Calculated properties

| compound | space group | case | method | result |
|---|---|---|---|---|
| TaRuFeAl | F-43m | neutral aluminum on the iron site (Al_Fe), 32-atom supercell, referenced to the pure elements | r2SCAN+rVV10 | ΔEf 1.06 eV |
| Ni8Sb(001) surface | I4/mmm | 3.6-Å-thick slab | DFT (r2SCAN) | mean nearest-neighbour (NN) spacing 2.391 Å; geometric slab thickness excluding atomic radii 2.659 Å; minimum nearest-neighbour distance 2.352 Å |